V2MgO4 in P3m1, trigonal, Mn_V center (site 6 of 6), 1 in 12; MS0; substitutional energy 1.07 eV
(1 1 0)-oriented Zn2TiMg surface in Fm-3m, cubic, 4.5 Å film; r2SCAN+D3(BJ); calculated energy band gap 0.00 eV
NbMo7 in P4/mmm; r²SCAN; D(E) averaged from about 0.4 eV below to about 0.4 eV above EF 0.503 states/eV per atom
Mo2Nb2O11 in R-3m, rhombohedral, W_Mo center, 1 in 4; PET-OMAD-S+D3(BJ) (machine-learned potential); substitutional energy -0.43 eV
PtZr6Sb2 in P31m, trigonal; r2SCAN+SOC; D(E) averaged from about 0.4 eV below to about 0.4 eV above EF 0.659 states/eV per atom
(11-20)-oriented Cu2Ca2AsSb surface in P-6m2, hexagonal, 8.6 Å film; HSE06; E_vac − E_VBM 4.22 eV
VTiO4 in I4_1md, tetragonal; PBEsol+DMFT; maximum dynamically screened moment of a d shell in the paramagnetic state 0.785 μB; largest instantaneous d-shell moment m_inst 1.573 μB; quasiparticle mass enhancement factor m*/mb 2.335
K6H4ClF in C2/m; HSE06; Hill-averaged shear modulus GH 10.77 GPa; Hill Young's modulus EH 26.36 GPa; ΔE_mix vs. P-3m1 K3H2F and P-3m1 K3H2Cl 13.53 meV/atom; Hill-averaged Poisson ratio 0.224; longitudinal wave speed cL in a polycrystal 4.224 km s⁻¹; polycrystalline shear wave velocity 2.520 km s⁻¹
(11-20)-oriented ScYLa2 surface in R3m, rhombohedral, 5.3 Å film; r²SCAN; workfunction 2.86 eV
(1 1 0)-oriented Mo4Nb surface in I4/m, tetragonal, 15.0 Å film; r²SCAN; average nearest-neighbor distance 2.657 angstrom; geometric slab thickness excluding atomic radii 13.70 angstrom; minimum nearest-neighbour distance 2.486 angstrom
Al2Ga4Ag6Se9S3 in P1, triclinic; PET-OMat-S+D3(BJ) (machine-learned potential); mean atomic volume 23.4 Å3/atom
Ca2Pd4Ga3Sn in P-4m2, neutral Ga vacancy (4-fold site), 30-atom cell; HSE12s; D(E) averaged from about 0.4 eV below to about 0.4 eV above EF 0.403 states/eV per atom
Ni3Pt3Mo in P6_3/m, hexagonal, Pd_Ni center, 1 in 12; r²SCAN; D(E) averaged from about 0.4 eV below to about 0.4 eV above EF 0.914 states/eV per atom
AlIn5P3As3 in P1, triclinic, V_P^{0} center (site 3 of 3), 24-atom cell, from the pure elements; r²SCAN; formation enthalpy 3.04 eV
Y2Co2In in C2/c; PBEsol; net magnetic moment μ 0.11 μB/atom
BaTeS in P2_1/m, monoclinic; r2SCAN+D3(BJ); lattice parameter a 4.482 angstrom; cell parameter along the b axis 4.445 angstrom; density 4.953 g cm⁻³; average nearest-neighbor distance 2.729 angstrom; average nearest-neighbor distance for tellurium atoms 2.500 angstrom